Calculated properties

AlHf₃Si₃Ti [Pm, No. 6]; PBEsol; volume per atom: 16.7 A^3/atom